compound & space group & system & functional & remark & substitution energy [eV] \\
\hline
1T-TiS2 & P-3m1 & Ta substituting for Ti, 1 in 9 & optB88-vdW & doubtful: it includes the strain energy of another functional's geometry & 0.7 \\
ordered Sn$_{0.1}$Si$_{0.4}$Ge$_{0.5}$ & Cm, #8 & boron at the silicon position (site 4 of 4), 1 of 12 replaced & LDA & doubtful: it includes the strain energy of another functional's geometry & 0.8 \\